DFT results

compound, symmetry, method, remark, result
Bi3SbTe6, "P21/m, #11", r²SCAN+rVV10, no self-trapped carrier was found, electron self-trapping energy 0.00 eV; self-trapping energy of an electron on a metal or metalloid 0.00 eV
LuTa3O9, "Pnma, #62", r2SCAN, -, electron self-trapping energy 0.10 eV; depth of the self-trapped electron's level 0.64 eV
cubic barium stannate, "Pm-3m, #221", r2SCAN, no self-trapped carrier was found, electron self-trapping energy 0.00 eV
bismuth oxyselenide, "I4/mmm, #139", r2SCAN, no self-trapped carrier was found, electron self-trapping energy 0.00 eV; self-trapping energy of an electron on a metal or metalloid 0.00 eV
beta-lithium gallate, -, r2SCAN, no self-trapped carrier was found, electron self-trapping energy 0.00 eV
Zn2Ge3O8, "P4332, #212", r2SCAN, no self-trapped carrier was found, electron self-trapping energy 0.00 eV; self-trapping energy of an electron on a metal or metalloid 0.00 eV
double perovskite Ba2MgWO6, Fm-3m, r2SCAN, -, electron self-trapping energy 0.35 eV; depth of the self-trapped electron's level 1.25 eV
CaSn2F6, "P-1, #2", r²SCAN+rVV10, -, electron self-trapping energy 0.63 eV; depth of the self-trapped electron's level 1.91 eV
double perovskite Sr2LaBiO6, -, r2SCAN, -, electron self-trapping energy 0.56 eV; depth of the self-trapped electron's level 1.56 eV; depth of the level of an electron self-trapped on Bi 1.56 eV
ScAsTe, "Pnma, #62", r2SCAN, no self-trapped carrier was found, electron self-trapping energy 0.00 eV; self-trapping energy of an electron on a metal or metalloid 0.00 eV
Sr2CaI6, "P42/mnm, #136", r2SCAN, no self-trapped carrier was found, electron self-trapping energy 0.00 eV; self-trapping energy of an electron on a metal or metalloid 0.00 eV
In2MoO6, "P42/mnm, #136", r2SCAN, no self-trapped carrier was found, electron self-trapping energy 0.00 eV; self-trapping energy of an electron on a metal or metalloid 0.00 eV
zirconia, "Pca21, #29", r2SCAN, -, electron self-trapping energy 0.28 eV; depth of the self-trapped electron's level 0.97 eV
aluminum tantalate, "C2/m, #12", r2SCAN, -, electron self-trapping energy 0.39 eV; depth of the self-trapped electron's level 1.32 eV
Ba3In2O6, I4/mmm, r2SCAN, no self-trapped carrier was found, electron self-trapping energy 0.00 eV